Computed values

Crystal	Symmetry	Case	Method	Remark	Result
quartz (silicon dioxide)	P3₂21	nearest-neighbor Hᵢ–P_Si pair, M_tot = 1 μ_B at q = +1, M_tot = 0 μ_B at q = 0, metastable state at q = 0	HSE06 + one-dimensional multiphonon theory	it has rearranged away from the named sites; one charge is never the lowest (negative U); one vibration describes it poorly; depends on where the coupling is taken; such values missed their lab check badly, and real capture can be far faster	σp(T = 300 K) for direct multiphonon capture of a hole at a defect of charge 0 7.2e-18 cm²; σp(T = 150 K) for direct multiphonon capture of a hole at a defect of charge 0 9.2e-18 cm²; σp(T = 450 K) for direct multiphonon capture of a hole at a defect of charge 0 7.6e-18 cm²; Cp (300 K, direct multiphonon capture, defect charge q = 0 before capture) 4.1e-11 cm³/s; thermal activation energy of σp near 300 K, hole capture by the defect in charge state 0 0.00 eV
monoclinic ZrO2	P21/c	Pd on Zr's site, net spin 0 μB at charge -2 and 1 μB at charge -3	DD-r2SCAN + one-dimensional multiphonon theory with HSE06 coupling	from an extrapolated curve; other routes probably dominate; such values missed their lab check badly, and real capture can be far faster	electron-capture cross section of the -2 charge state at 300 K, direct multiphonon process 4.4e-21 cm²
4H-carborundum	P6₃mc	nearest-neighbor Oᵢ–v_Si pair, Si(h) site, total magnetization 0 μ_B (q = 0) and 1 μ_B (q = -1)	HSE06 + one-dimensional multiphonon theory	the same atoms are lower as another defect; the spin is unsure; may be a broken-symmetry spin state; from an extrapolated curve; other routes probably dominate; such values missed their lab check badly, and real capture can be far faster	σp(T = 300 K) for direct multiphonon capture of a hole at a defect of charge -1 3.3e-22 cm²; σp(T = 150 K) for direct multiphonon capture of a hole at a defect of charge -1 1.5e-22 cm²; σp(T = 450 K) for direct multiphonon capture of a hole at a defect of charge -1 1.2e-21 cm²; Cp (300 K, direct multiphonon capture, defect charge q = -1 before capture) 3e-15 cm³/s; thermal activation energy of σp near 300 K, hole capture by the defect in charge state -1 0.06 eV
bixbyite indium sesquioxide	-	nearest-neighbor v_In–Sn_In pair, In sites: CN = 6 to O, d_avg = 2.18 Å, and CN = 6 to O, d_avg = 2.19 Å, M = 2 μB (q = +2), 1 μB (q = +1)	HSE06 + one-dimensional multiphonon theory	the carrier changes its orbital on the way; other routes probably dominate; depends on where the coupling is taken; such values missed their lab check badly, and real capture can be far faster	electron-capture cross section of the +2 charge state at 300 K, direct multiphonon process 3.2e-16 cm²; electron-capture cross section of the +2 charge state at 150 K, direct multiphonon process 8.3e-17 cm²; electron-capture cross section of the +2 charge state at 450 K, direct multiphonon process 8.4e-16 cm²; Cn (300 K, direct multiphonon capture, defect charge q = +2 before capture) 8e-09 cm³/s; Eσ for electron capture near 300 K, initial charge state q = +2 0.06 eV
zincblende gallium(III) arsenide	F4̄3m	Cl_As center, spin state with total moment 0 μB for defect charge +2 and 1 μB for defect charge +1	HISS + one-dimensional multiphonon theory with HSE06 coupling	one charge is never the lowest (negative U); such values missed their lab check badly, and real capture can be far faster	σp(T = 300 K) for direct multiphonon capture of a hole at a defect of charge +1 2.6e-21 cm²
alpha-aluminium oxide	R3̄c	Ag_Al center, spin state with total moment 1 μB for defect charge +1 and 2 μB for defect charge 0	r2SCAN + one-dimensional multiphonon theory with HSE06 coupling	from an extrapolated curve; other routes probably dominate; depends on where the coupling is taken; such values missed their lab check badly, and real capture can be far faster	σp(T = 300 K) for direct multiphonon capture of a hole at a defect of charge 0 1.8e-20 cm²
diamond-cubic germanium	Fd3̄m	nearest-neighbor C_Ge–As_Ge pair, spin state with total moment 1 μB for defect charge 0 and 0 μB for defect charge -1	DD-r2SCAN + one-dimensional multiphonon theory with HSE06 coupling	the pair isn't bound at some charges; from an extrapolated curve; such values missed their lab check badly, and real capture can be far faster	electron-capture cross section of the 0 charge state at 300 K, direct multiphonon process 1.6e-14 cm²
monoclinic HfO2	P21/c	Ti on Hf's site next to interstitial N, net spin 0 μB at charge +3 and 1 μB at charge +2, in a metastable form at charge +3	HISS + one-dimensional multiphonon theory with HSE06 coupling	the host also self-traps holes; the repulsion is overstated; such values missed their lab check badly, and real capture can be far faster	σp(T = 300 K) for direct multiphonon capture of a hole at a defect of charge +2 7e-21 cm²
β-Si3N4	P63/m	C on Si's site next to Hf on Si's site, net spin 1 μB at charge -1 and 0 μB at charge -2	HISS + one-dimensional multiphonon theory with HSE06 coupling	it has rearranged away from the named sites; the carrier changes its orbital on the way; one vibration describes it poorly; such values missed their lab check badly, and real capture can be far faster	electron-capture cross section of the -1 charge state at 300 K, direct multiphonon process 1.1e-16 cm²
wurtzite aluminium nitride	P6₃mc	Sb_N center, M_tot = 0 μ_B at q = +4, M_tot = 1 μ_B at q = +3, metastable state at q = +3	DD-r2SCAN + one-dimensional multiphonon theory with HSE06 coupling	one charge is never the lowest (negative U); the spin is unsure; a lower electronic state was found; an unsure charge correction; the repulsion is overstated; depends on where the coupling is taken; such values missed their lab check badly, and real capture can be far faster	σp(T = 300 K) for direct multiphonon capture of a hole at a defect of charge +3 7.4e-22 cm²
h-boron nitride	-	Mg_B center, spin state with total moment 1 μB for defect charge 0 and 0 μB for defect charge -1	r2SCAN + one-dimensional multiphonon theory with HSE06 coupling	it has rearranged away from the named sites; from an extrapolated curve; other routes probably dominate; such values missed their lab check badly, and real capture can be far faster	σp(T = 300 K) for direct multiphonon capture of a hole at a defect of charge -1 2.3e-16 cm²
Cu2O	Pn-3m	Cl on O's site, net spin 0 μB at charge +1 and 1 μB at charge 0	HSE06 + one-dimensional multiphonon theory	it has rearranged away from the named sites; one charge is never the lowest (negative U); one vibration describes it poorly; such values missed their lab check badly, and real capture can be far faster	σp(T = 300 K) for direct multiphonon capture of a hole at a defect of charge 0 5.8e-20 cm²; σp(T = 150 K) for direct multiphonon capture of a hole at a defect of charge 0 1.5e-20 cm²; σp(T = 450 K) for direct multiphonon capture of a hole at a defect of charge 0 1.9e-19 cm²; Cp (300 K, direct multiphonon capture, defect charge q = 0 before capture) 5e-13 cm³/s; thermal activation energy of σp near 300 K, hole capture by the defect in charge state 0 0.07 eV
cubic indium(III) phosphide	F4̄3m	As_In center, spin state with total moment 1 μB for defect charge +1 and 0 μB for defect charge 0	HISS + one-dimensional multiphonon theory with HSE06 coupling	from an extrapolated curve; such values missed their lab check badly, and real capture can be far faster	electron-capture cross section of the +1 charge state at 300 K, direct multiphonon process 1.9e-15 cm²
indium gallium zinc oxide (InGaZnO₄)	P2/m	nearest-neighbor v_Ga–Hf_In pair, ordered cation arrangement, at the In site with 6 O nearest neighbours, mean distance 2.19 Å, net magnetization 2 μB in charge state 0 and 1 μB in charge state -1	HISS + one-dimensional multiphonon theory with HSE06 coupling	one charge is never the lowest (negative U); from an extrapolated curve; near or past the s-wave limit, so it only shows fast capture; depends on where the coupling is taken; such values missed their lab check badly, and real capture can be far faster	σp(T = 300 K) for direct multiphonon capture of a hole at a defect of charge -1 5.2e-14 cm²
ordered Hf₀.₅Zr₀.₅O₂	Pc	nearest-neighbor Hᵢ–Mg_Hf pair, spin state with total moment 1 μB for defect charge -2 and 0 μB for defect charge -3	DD-r2SCAN + one-dimensional multiphonon theory with HSE06 coupling	one charge is never the lowest (negative U); a lower electronic state was found; the pair isn't bound at some charges; one vibration describes it poorly; the carrier moves to other atoms on the way, and a lower barrier may exist; the carrier changes its orbital on the way; the host also self-traps holes; other routes probably dominate; such values missed their lab check badly, and real capture can be far faster	σp(T = 300 K) for direct multiphonon capture of a hole at a defect of charge -3 1.7e-18 cm²
diamond cubic elemental silicon	-	nearest-neighbor S_Si–Pt_Si pair, spin state with total moment 0 μB for defect charge +2 and 1 μB for defect charge +1	DD-r2SCAN + one-dimensional multiphonon theory with HSE06 coupling	the carrier changes its orbital on the way; such values missed their lab check badly, and real capture can be far faster	σp(T = 300 K) for direct multiphonon capture of a hole at a defect of charge +1 7.2e-17 cm²